Computed values

According to r²SCAN, orthorhombic V3In2Sn5 intermetallic (Amm2, orthorhombic) has a volumetric mass density of 7.19 g/cc, an E_compound − E_competing phases of 169 meV atom⁻¹, a cohesive energy Ec of 3.43 eV atom⁻¹ and an electronic DOS g(EF) of 0.39 per eV per atom.

At the r²SCAN level, monoclinic strontium ytterbium tantalum oxide Sr2YbTaO6 (P21/c, monoclinic) shows a volumetric mass density of 7.51 g/cc, an E_compound − E_competing phases of -52 meV atom⁻¹ and a cohesive energy Ec of 6.44 eV atom⁻¹.

According to r²SCAN+rVV10, triclinic dibromine trioxide (Br2O3) (P-1, triclinic) has a volumetric mass density of 3.70 g/cc, an E_compound − E_competing phases of 321 meV atom⁻¹ and a cohesive energy Ec of 2.02 eV atom⁻¹.

According to r²SCAN, TiFeAs (Pnma) has a maximum local moment m_max of 2.50 μ_B, a magnetisation μ0M of 0.00 T, a magnitude of the spin polarisation P at the Fermi energy of 0.00 % and an energy of the lowest non-ferromagnetic order relative to the ferromagnetic state of -39 meV per magnetic atom.

According to r²SCAN+rVV10, orthorhombic cobalt iridium sulfide CoIr2S5 (Pmn21, orthorhombic) has a maximum local moment m_max of 2.03 μ_B, a magnetisation μ0M of 0.00 T and a magnitude of the spin polarisation P at the Fermi energy of 0.00 %.

At the r²SCAN level, tetragonal NbMoMn4InSn (P4/mmm, tetragonal) shows a net magnetization of 1.39 Bohr magnetons per atom.

At the r²SCAN level, a (211)-oriented surface of tetragonal silver indium iodide AgInI2 (I4/mcm, tetragonal) shows a surface energy γ of 0.09 J/m2.

According to r²SCAN, hexagonal manganese iron boride Mn2FeB6 (P63/mmc, hexagonal) has a mean atomic volume of 7.6 A^3/atom.

According to r²SCAN+rVV10, orthorhombic TiO(CO3) (Fdd2, orthorhombic) has a formation energy of -2.34 eV atom⁻¹.

At the r²SCAN level, tetragonal Ir5Bi intermetallic (P4/nmm, tetragonal) shows a mean atomic volume of 17.6 A^3/atom.

According to r²SCAN+rVV10, trigonal strontium tin iodide Sr2SnI3 (P-3m1, trigonal) has a volumetric mass density of 4.50 g/cc, an E_compound − E_competing phases of 22 meV atom⁻¹ and a cohesive energy Ec of 3.54 eV atom⁻¹.

According to derived from r²SCAN and from the RPA on formation and cohesion (on r²SCAN's orbitals), tetragonal Rh7IrAl8 intermetallic (P4/mmm, tetragonal) has a RPA heat of formation per unit volume of 13.21 kJ/cm³.